[r2SCAN+rVV10] NF3 adsorbed on aminated monoclinic HfO2(001), with 3.8 bridging NH2 and 3.8 bridging OH per nm², coverage 0.95 per nm², intact (remark: the surface is metastable, as it has a lower form; at best metastable, as a reacted form is lower in r2SCAN+rVV10): length of the shortest adsorbate-to-surface N-Hf bond = 2.91 angstrom, largest Δd(F-N) on adsorption = -0.011 angstrom